Formula  Space group  Theory  Result
LaScNi2Ga2  P-3m1, No. 164  DFT (r2SCAN)  11 component of the elastic stiffness tensor in Voigt notation 164 GPa; 12 component of the elastic stiffness tensor in Voigt notation 91.5 GPa; 13 component of the elastic stiffness tensor in Voigt notation 58.0 GPa; 33 component of the elastic stiffness tensor in Voigt notation 120 GPa; 44 component of the elastic stiffness tensor in Voigt notation 5.7 GPa; 14 component of the elastic stiffness tensor in Voigt notation 5.0 GPa
MnSb3(PO4)6  P1, No. 1  r2SCAN+U  45 component of the elastic stiffness tensor in Voigt notation -4.8 GPa; 46 component of the elastic stiffness tensor in Voigt notation -1.7 GPa; 56 component of the elastic stiffness tensor in Voigt notation -7.9 GPa
V2IrB2  Pnnm, No. 58  DFT (r2SCAN)  11 component of the elastic stiffness tensor in Voigt notation 530 GPa; 12 component of the elastic stiffness tensor in Voigt notation 140 GPa; 13 component of the elastic stiffness tensor in Voigt notation 256 GPa; 22 component of the elastic stiffness tensor in Voigt notation 585 GPa; 23 component of the elastic stiffness tensor in Voigt notation 253 GPa; 33 component of the elastic stiffness tensor in Voigt notation 314 GPa
LaMg2Cu2  C2/m, No. 12  DFT (r2SCAN)  44 component of the elastic stiffness tensor in Voigt notation 40.1 GPa; 55 component of the elastic stiffness tensor in Voigt notation 22.7 GPa; 66 component of the elastic stiffness tensor in Voigt notation 24.0 GPa; 15 component of the elastic stiffness tensor in Voigt notation 5.2 GPa; 25 component of the elastic stiffness tensor in Voigt notation -3.0 GPa; 35 component of the elastic stiffness tensor in Voigt notation -7.9 GPa
ZnMnCr4Se8  F-43m  DFT (r2SCAN)  11 component of the elastic stiffness tensor in Voigt notation 109 GPa; 12 component of the elastic stiffness tensor in Voigt notation 60.1 GPa; 44 component of the elastic stiffness tensor in Voigt notation 40.2 GPa
Ca3MgIn2  Cmmm  DFT (r2SCAN)  11 component of the elastic stiffness tensor in Voigt notation 75.1 GPa; 12 component of the elastic stiffness tensor in Voigt notation 0.2 GPa; 13 component of the elastic stiffness tensor in Voigt notation 26.8 GPa; 22 component of the elastic stiffness tensor in Voigt notation 74.4 GPa; 23 component of the elastic stiffness tensor in Voigt notation 28.3 GPa; 33 component of the elastic stiffness tensor in Voigt notation 47.6 GPa
Ca2InMoO6  C2/m, No. 12  r2SCAN+U  44 component of the elastic stiffness tensor in Voigt notation 71.3 GPa; 55 component of the elastic stiffness tensor in Voigt notation 76.3 GPa; 66 component of the elastic stiffness tensor in Voigt notation 47.8 GPa; 15 component of the elastic stiffness tensor in Voigt notation 3.2 GPa; 25 component of the elastic stiffness tensor in Voigt notation -20.9 GPa; 35 component of the elastic stiffness tensor in Voigt notation -30.5 GPa
SrCa(CO3)2  C2/c  DFT (r2SCAN)  44 component of the elastic stiffness tensor in Voigt notation 24.2 GPa; 55 component of the elastic stiffness tensor in Voigt notation 34.7 GPa; 66 component of the elastic stiffness tensor in Voigt notation 43.3 GPa; 15 component of the elastic stiffness tensor in Voigt notation 7.5 GPa; 25 component of the elastic stiffness tensor in Voigt notation -5.9 GPa; 35 component of the elastic stiffness tensor in Voigt notation 23.0 GPa